r²SCAN + T-matrix and Boltzmann transport run on 2H-AlN, P replacing N (PN), with 1 × 10²⁰ cm⁻³ of charge-neutral defects (remark: this method missed its lab check) finished: ⟨τ_ph-def⁻¹⟩ at 2 THz (IFC perturbation only) = 0.21 ns⁻¹, ⟨τ_ph-def⁻¹⟩ at 3 THz (IFC perturbation only) = 1.3 ns⁻¹, ⟨τ_ph-def⁻¹⟩ at 4 THz (IFC perturbation only) = 5.7 ns⁻¹, ⟨τ_ph-def⁻¹⟩ at 6 THz (IFC perturbation only) = 110 ns⁻¹, ⟨τ_ph-def⁻¹⟩ at 8 THz (IFC perturbation only) = 92 ns⁻¹, ⟨τ_ph-def⁻¹⟩ at 12 THz (IFC perturbation only) = 68 ns⁻¹
HSE06 (partly with r²SCAN force constants) + T-matrix and Boltzmann transport run on diamond-cubic Ge (Fd-3m), substitutional Li (LiGe), q = -1, S = 2/2, without phonon–carrier scattering, n_def = 1×10²⁰ cm⁻³ (remark: the same calculation in r2SCAN missed its lab check on dopants that give free carriers; leaves out scattering by the defect's spin or reorientation; rough, as its electronic state depends on the k-points; rough, as an atom is too loosely held to be harmonic) finished: ⟨τ_ph-def⁻¹⟩ at 0.5 THz (IFC perturbation only) = 0.35 ns⁻¹, ⟨τ_ph-def⁻¹⟩ at 1 THz (IFC perturbation only) = 220 ns⁻¹, ⟨τ_ph-def⁻¹⟩ at 1.5 THz (IFC perturbation only) = 79 ns⁻¹, ⟨τ_ph-def⁻¹⟩ at 2 THz (IFC perturbation only) = 110 ns⁻¹, ⟨τ_ph-def⁻¹⟩ at 3 THz (IFC perturbation only) = 87 ns⁻¹, ⟨τ_ph-def⁻¹⟩ at 4 THz (IFC perturbation only) = 180 ns⁻¹
PBEsol (partly with r²SCAN force constants) + T-matrix and Boltzmann transport run on zinc-blende AsGa, Na replacing Ga (NaGa), -2 charge state, 1 × 10²⁰ defects per cm³, excluding phonon scattering by free carriers (remark: the same calculation in r2SCAN missed its lab check on dopants that give free carriers; the defect's scattering is probably a little low; rough, as an atom is too loosely held to be harmonic) finished: ⟨τ_ph-def⁻¹⟩ at 0.5 THz (IFC perturbation only) = 0.54 ns⁻¹, ⟨τ_ph-def⁻¹⟩ at 1 THz (IFC perturbation only) = 370 ns⁻¹, ⟨τ_ph-def⁻¹⟩ at 1.5 THz (IFC perturbation only) = 60 ns⁻¹, ⟨τ_ph-def⁻¹⟩ at 2 THz (IFC perturbation only) = 86 ns⁻¹, ⟨τ_ph-def⁻¹⟩ at 3 THz (IFC perturbation only) = 61 ns⁻¹, ⟨τ_ph-def⁻¹⟩ at 4 THz (IFC perturbation only) = 32 ns⁻¹
HSE06 (partly with r²SCAN force constants) + T-matrix and Boltzmann transport run on bromellite (BeO), Ga replacing Be (GaBe), +1 charge state, 1 × 10²⁰ defects per cm³, excluding phonon scattering by free carriers (remark: the same calculation in r2SCAN missed its lab check on dopants that give free carriers; the defect's scattering is probably a little low) finished: ⟨τ_ph-def⁻¹⟩ at 3 THz (IFC perturbation only) = 0.22 ns⁻¹, ⟨τ_ph-def⁻¹⟩ at 4 THz (IFC perturbation only) = 0.79 ns⁻¹, ⟨τ_ph-def⁻¹⟩ at 6 THz (IFC perturbation only) = 5.5 ns⁻¹, ⟨τ_ph-def⁻¹⟩ at 8 THz (IFC perturbation only) = 30 ns⁻¹, ⟨τ_ph-def⁻¹⟩ at 12 THz (IFC perturbation only) = 53 ns⁻¹, ⟨τ_ph-def⁻¹⟩ at 16 THz (IFC perturbation only) = 32 ns⁻¹
r²SCAN + T-matrix and Boltzmann transport run on β-Ga2O3, La replacing Ga (LaGa), oct. Ga site, uncharged, defect conc. 1E20/cm³ (remark: this method missed its lab check; the longest shear waves are probably too slow) finished: ⟨τ_ph-def⁻¹⟩ at 1 THz (IFC perturbation only) = 1.5 ns⁻¹
r²SCAN + T-matrix and Boltzmann transport run on zinc-blende InP (F-43m), Al interstitial (Al_i), +3 charge state, 1 × 10²⁰ defects per cm³, excluding phonon scattering by free carriers (remark: this method missed its lab check on dopants that give free carriers; the defect's scattering is probably a little low) finished: ⟨τ_ph-def⁻¹⟩ at 0.5 THz (IFC perturbation only) = 0.011 ns⁻¹, ⟨τ_ph-def⁻¹⟩ at 1 THz (IFC perturbation only) = 0.71 ns⁻¹, ⟨τ_ph-def⁻¹⟩ at 1.5 THz (IFC perturbation only) = 32 ns⁻¹, ⟨τ_ph-def⁻¹⟩ at 2 THz (IFC perturbation only) = 82 ns⁻¹, ⟨τ_ph-def⁻¹⟩ at 3 THz (IFC perturbation only) = 58 ns⁻¹
HSE06 (partly with r²SCAN force constants) + T-matrix and Boltzmann transport run on zinc-blende GeSi (F-43m), Ga replacing Si (GaSi), ordered host, 1×10²⁰ defects per cm³ in charge state -1, excluding free-carrier scattering (remark: the same calculation in r2SCAN missed its lab check on dopants that give free carriers; the real, disordered material conducts heat much less well) finished: ⟨τ_ph-def⁻¹⟩ at 0.5 THz (IFC perturbation only) = 0.0016 ns⁻¹, ⟨τ_ph-def⁻¹⟩ at 1 THz (IFC perturbation only) = 0.025 ns⁻¹, ⟨τ_ph-def⁻¹⟩ at 1.5 THz (IFC perturbation only) = 0.15 ns⁻¹, ⟨τ_ph-def⁻¹⟩ at 2 THz (IFC perturbation only) = 0.72 ns⁻¹, ⟨τ_ph-def⁻¹⟩ at 3 THz (IFC perturbation only) = 22 ns⁻¹, ⟨τ_ph-def⁻¹⟩ at 4 THz (IFC perturbation only) = 15 ns⁻¹
PBEsol (partly with r²SCAN force constants) + T-matrix and Boltzmann transport run on 4H-SiC (P63mc), W on Si's site, 4H polytype, quasi-cubic (k) Si site, neutral, 2 unpaired electrons, 1e20 defects/cm³ (remark: the same calculation in r2SCAN missed its lab check; leaves out scattering by the defect's spin or reorientation; from a small supercell, whose images affect the defect strongly) finished: ⟨τ_ph-def⁻¹⟩ at 2 THz (IFC perturbation only) = 0.29 ns⁻¹, ⟨τ_ph-def⁻¹⟩ at 3 THz (IFC perturbation only) = 1.8 ns⁻¹, ⟨τ_ph-def⁻¹⟩ at 4 THz (IFC perturbation only) = 9.5 ns⁻¹, ⟨τ_ph-def⁻¹⟩ at 6 THz (IFC perturbation only) = 100 ns⁻¹, ⟨τ_ph-def⁻¹⟩ at 8 THz (IFC perturbation only) = 100 ns⁻¹, ⟨τ_ph-def⁻¹⟩ at 12 THz (IFC perturbation only) = 57 ns⁻¹
PBEsol (partly with r²SCAN force constants) + T-matrix and Boltzmann transport run on diamond cubic Si (Fd-3m), substitutional F (FSi), 1×10²⁰ cm⁻³ defects in the +1 charge state, F displaced from the lattice site on relaxation, without phonon–carrier scattering (remark: the same calculation in r2SCAN missed its lab check on dopants that give free carriers; from a small supercell, whose images affect the defect strongly; rough, as an atom is too loosely held to be harmonic) finished: ⟨τ_ph-def⁻¹⟩ at 1 THz (IFC perturbation only) = 11 ns⁻¹, ⟨τ_ph-def⁻¹⟩ at 1.5 THz (IFC perturbation only) = 130 ns⁻¹, ⟨τ_ph-def⁻¹⟩ at 2 THz (IFC perturbation only) = 81 ns⁻¹, ⟨τ_ph-def⁻¹⟩ at 3 THz (IFC perturbation only) = 140 ns⁻¹, ⟨τ_ph-def⁻¹⟩ at 4 THz (IFC perturbation only) = 130 ns⁻¹, ⟨τ_ph-def⁻¹⟩ at 6 THz (IFC perturbation only) = 140 ns⁻¹
HSE06 (partly with r²SCAN force constants) + T-matrix and Boltzmann transport run on β-N4Si3 (P6_3/m), In replacing Si (InSi), -1 charge state, 1 × 10²⁰ defects per cm³, excluding phonon scattering by free carriers (remark: the same calculation in r2SCAN missed its lab check on dopants that give free carriers; the defect's scattering is probably a little low; this method makes the pure crystal's conductivity far too high) finished: ⟨τ_ph-def⁻¹⟩ at 2 THz (IFC perturbation only) = 0.82 ns⁻¹, ⟨τ_ph-def⁻¹⟩ at 3 THz (IFC perturbation only) = 12 ns⁻¹, ⟨τ_ph-def⁻¹⟩ at 4 THz (IFC perturbation only) = 21 ns⁻¹, ⟨τ_ph-def⁻¹⟩ at 6 THz (IFC perturbation only) = 180 ns⁻¹, ⟨τ_ph-def⁻¹⟩ at 8 THz (IFC perturbation only) = 170 ns⁻¹, ⟨τ_ph-def⁻¹⟩ at 12 THz (IFC perturbation only) = 120 ns⁻¹
r²SCAN + T-matrix and Boltzmann transport run on GaInO4Zn (R3m), Li replacing Zn (LiZn), ordered host, 1×10²⁰ defects per cm³ in charge state -1, excluding free-carrier scattering (remark: this method missed its lab check on dopants that give free carriers; the defect's scattering is probably a little low; the real, disordered material conducts heat much less well) finished: ⟨τ_ph-def⁻¹⟩ at 0.5 THz (IFC perturbation only) = 0.0017 ns⁻¹, ⟨τ_ph-def⁻¹⟩ at 1 THz (IFC perturbation only) = 0.035 ns⁻¹, ⟨τ_ph-def⁻¹⟩ at 1.5 THz (IFC perturbation only) = 0.22 ns⁻¹, ⟨τ_ph-def⁻¹⟩ at 2 THz (IFC perturbation only) = 1.2 ns⁻¹, ⟨τ_ph-def⁻¹⟩ at 3 THz (IFC perturbation only) = 17 ns⁻¹, ⟨τ_ph-def⁻¹⟩ at 4 THz (IFC perturbation only) = 43 ns⁻¹
HSE06 (partly with r²SCAN force constants) + T-matrix and Boltzmann transport run on α-Al2O3 (R-3c), Si on Al's site, charge -1, no free-carrier scattering, 1e20 defects/cm³ (remark: the same calculation in r2SCAN missed its lab check on dopants that give free carriers; the defect's scattering is probably a little low) finished: ⟨τ_ph-def⁻¹⟩ at 2 THz (IFC perturbation only) = 1.5 ns⁻¹, ⟨τ_ph-def⁻¹⟩ at 3 THz (IFC perturbation only) = 9.7 ns⁻¹, ⟨τ_ph-def⁻¹⟩ at 4 THz (IFC perturbation only) = 52 ns⁻¹, ⟨τ_ph-def⁻¹⟩ at 6 THz (IFC perturbation only) = 240 ns⁻¹, ⟨τ_ph-def⁻¹⟩ at 8 THz (IFC perturbation only) = 190 ns⁻¹, ⟨τ_ph-def⁻¹⟩ at 12 THz (IFC perturbation only) = 190 ns⁻¹
r²SCAN + T-matrix and Boltzmann transport run on rock-salt MgO, Ni replacing Mg (NiMg), +2 charge state, 1 × 10²⁰ defects per cm³, excluding phonon scattering by free carriers (remark: this method missed its lab check on dopants that give free carriers; the defect's scattering is probably a little low) finished: ⟨τ_ph-def⁻¹⟩ at 2 THz (IFC perturbation only) = 0.092 ns⁻¹, ⟨τ_ph-def⁻¹⟩ at 3 THz (IFC perturbation only) = 0.43 ns⁻¹, ⟨τ_ph-def⁻¹⟩ at 4 THz (IFC perturbation only) = 1.6 ns⁻¹, ⟨τ_ph-def⁻¹⟩ at 6 THz (IFC perturbation only) = 29 ns⁻¹, ⟨τ_ph-def⁻¹⟩ at 8 THz (IFC perturbation only) = 91 ns⁻¹, ⟨τ_ph-def⁻¹⟩ at 12 THz (IFC perturbation only) = 140 ns⁻¹
r²SCAN + T-matrix and Boltzmann transport run on C (Fd-3m), Ca on C's site, charge -1, 1 unpaired electron, no free-carrier scattering, 1e20 defects/cm³ (remark: this method missed its lab check on dopants that give free carriers; leaves out scattering by the defect's spin or reorientation) finished: ⟨τ_ph-def⁻¹⟩ at 4 THz (IFC perturbation only) = 2.5 ns⁻¹, ⟨τ_ph-def⁻¹⟩ at 6 THz (IFC perturbation only) = 290 ns⁻¹, ⟨τ_ph-def⁻¹⟩ at 8 THz (IFC perturbation only) = 200 ns⁻¹, ⟨τ_ph-def⁻¹⟩ at 12 THz (IFC perturbation only) = 180 ns⁻¹, ⟨τ_ph-def⁻¹⟩ at 16 THz (IFC perturbation only) = 160 ns⁻¹, ⟨τ_ph-def⁻¹⟩ at 24 THz (IFC perturbation only) = 130 ns⁻¹
r²SCAN + T-matrix and Boltzmann transport run on c-BN, O interstitial (O_i), with 1 × 10²⁰ cm⁻³ of charge-neutral defects (remark: this method missed its lab check) finished: ⟨τ_ph-def⁻¹⟩ at 3 THz (IFC perturbation only) = 0.20 ns⁻¹, ⟨τ_ph-def⁻¹⟩ at 4 THz (IFC perturbation only) = 0.76 ns⁻¹, ⟨τ_ph-def⁻¹⟩ at 6 THz (IFC perturbation only) = 8.3 ns⁻¹, ⟨τ_ph-def⁻¹⟩ at 8 THz (IFC perturbation only) = 150 ns⁻¹, ⟨τ_ph-def⁻¹⟩ at 12 THz (IFC perturbation only) = 41 ns⁻¹, ⟨τ_ph-def⁻¹⟩ at 16 THz (IFC perturbation only) = 67 ns⁻¹
HSE06 (partly with r²SCAN force constants) + T-matrix and Boltzmann transport run on wurtzite ZnO (P63mc), H on O's site, charge +1, no free-carrier scattering, 1e20 defects/cm³ (remark: the same calculation in r2SCAN missed its lab check on dopants that give free carriers; the defect's scattering is probably a little low; rough, as an atom is too loosely held to be harmonic) finished: ⟨τ_ph-def⁻¹⟩ at 1.5 THz (IFC perturbation only) = 14 ns⁻¹, ⟨τ_ph-def⁻¹⟩ at 2 THz (IFC perturbation only) = 110 ns⁻¹, ⟨τ_ph-def⁻¹⟩ at 3 THz (IFC perturbation only) = 34 ns⁻¹, ⟨τ_ph-def⁻¹⟩ at 4 THz (IFC perturbation only) = 54 ns⁻¹
r²SCAN + T-matrix and Boltzmann transport run on cubic BAs (F-43m), C on B's site, neutral, 1 unpaired electron, 1e20 defects/cm³ (remark: this method missed its lab check; leaves out scattering by the defect's spin or reorientation; rough, as its electronic state depends on the k-points; sensitive to a small gap between the defect's levels) finished: ⟨τ_ph-def⁻¹⟩ at 1.5 THz (IFC perturbation only) = 0.17 ns⁻¹, ⟨τ_ph-def⁻¹⟩ at 2 THz (IFC perturbation only) = 0.58 ns⁻¹, ⟨τ_ph-def⁻¹⟩ at 3 THz (IFC perturbation only) = 3.9 ns⁻¹, ⟨τ_ph-def⁻¹⟩ at 4 THz (IFC perturbation only) = 21 ns⁻¹, ⟨τ_ph-def⁻¹⟩ at 6 THz (IFC perturbation only) = 32 ns⁻¹, ⟨τ_ph-def⁻¹⟩ at 8 THz (IFC perturbation only) = 35 ns⁻¹
HSE06 (partly with r²SCAN force constants) + T-matrix and Boltzmann transport run on wurtzite GaN (P63mc), Y on Ga's site, neutral, 1e20 defects/cm³ (remark: the same calculation in r2SCAN missed its lab check; from a small supercell, whose images affect the defect strongly) finished: ⟨τ_ph-def⁻¹⟩ at 1 THz (IFC perturbation only) = 0.17 ns⁻¹, ⟨τ_ph-def⁻¹⟩ at 1.5 THz (IFC perturbation only) = 0.94 ns⁻¹, ⟨τ_ph-def⁻¹⟩ at 2 THz (IFC perturbation only) = 3.6 ns⁻¹, ⟨τ_ph-def⁻¹⟩ at 3 THz (IFC perturbation only) = 43 ns⁻¹, ⟨τ_ph-def⁻¹⟩ at 4 THz (IFC perturbation only) = 91 ns⁻¹, ⟨τ_ph-def⁻¹⟩ at 6 THz (IFC perturbation only) = 23 ns⁻¹
HSE06 (partly with r²SCAN force constants) + T-matrix and Boltzmann transport run on bixbyite In2O3 (Ia-3), interstitial Li, charge +1, no free-carrier scattering, 1e20 defects/cm³ (remark: the same calculation in r2SCAN missed its lab check on dopants that give free carriers; the defect's scattering is probably a little low) finished: ⟨τ_ph-def⁻¹⟩ at 0.5 THz (IFC perturbation only) = 0.0097 ns⁻¹, ⟨τ_ph-def⁻¹⟩ at 1 THz (IFC perturbation only) = 0.17 ns⁻¹, ⟨τ_ph-def⁻¹⟩ at 1.5 THz (IFC perturbation only) = 0.97 ns⁻¹, ⟨τ_ph-def⁻¹⟩ at 2 THz (IFC perturbation only) = 3.7 ns⁻¹, ⟨τ_ph-def⁻¹⟩ at 3 THz (IFC perturbation only) = 46 ns⁻¹, ⟨τ_ph-def⁻¹⟩ at 4 THz (IFC perturbation only) = 57 ns⁻¹
HSE06 (partly with r²SCAN force constants) + T-matrix and Boltzmann transport run on zinc-blende GaP, F replacing P (FP), uncharged, F shifted off its lattice site, akin to an interstitial next to a vacancy, 1E20 defects per cm³ (remark: the same calculation in r2SCAN missed its lab check) finished: ⟨τ_ph-def⁻¹⟩ at 0.5 THz (IFC perturbation only) = 0.038 ns⁻¹, ⟨τ_ph-def⁻¹⟩ at 1 THz (IFC perturbation only) = 0.77 ns⁻¹, ⟨τ_ph-def⁻¹⟩ at 1.5 THz (IFC perturbation only) = 6.5 ns⁻¹, ⟨τ_ph-def⁻¹⟩ at 2 THz (IFC perturbation only) = 71 ns⁻¹, ⟨τ_ph-def⁻¹⟩ at 3 THz (IFC perturbation only) = 74 ns⁻¹
r²SCAN + T-matrix and Boltzmann transport run on rutile O2Sn, Sc replacing Sn (ScSn), -1 charge state, 1 × 10²⁰ defects per cm³, excluding phonon scattering by free carriers (remark: this method missed its lab check on dopants that give free carriers; the defect's scattering is probably a little low) finished: ⟨τ_ph-def⁻¹⟩ at 1.5 THz (IFC perturbation only) = 0.093 ns⁻¹, ⟨τ_ph-def⁻¹⟩ at 2 THz (IFC perturbation only) = 0.39 ns⁻¹, ⟨τ_ph-def⁻¹⟩ at 3 THz (IFC perturbation only) = 17 ns⁻¹, ⟨τ_ph-def⁻¹⟩ at 4 THz (IFC perturbation only) = 19 ns⁻¹, ⟨τ_ph-def⁻¹⟩ at 6 THz (IFC perturbation only) = 19 ns⁻¹, ⟨τ_ph-def⁻¹⟩ at 8 THz (IFC perturbation only) = 32 ns⁻¹
PBEsol (partly with r²SCAN force constants) + T-matrix and Boltzmann transport run on zinc-blende AlP, F replacing P (FP), 1×10²⁰ cm⁻³ defects in the +2 charge state, F displaced from the lattice site on relaxation, without phonon–carrier scattering (remark: the same calculation in r2SCAN missed its lab check on dopants that give free carriers; the defect's scattering is probably a little low) finished: ⟨τ_ph-def⁻¹⟩ at 1 THz (IFC perturbation only) = 0.57 ns⁻¹, ⟨τ_ph-def⁻¹⟩ at 1.5 THz (IFC perturbation only) = 3.8 ns⁻¹, ⟨τ_ph-def⁻¹⟩ at 2 THz (IFC perturbation only) = 18 ns⁻¹, ⟨τ_ph-def⁻¹⟩ at 3 THz (IFC perturbation only) = 170 ns⁻¹, ⟨τ_ph-def⁻¹⟩ at 4 THz (IFC perturbation only) = 120 ns⁻¹, ⟨τ_ph-def⁻¹⟩ at 6 THz (IFC perturbation only) = 130 ns⁻¹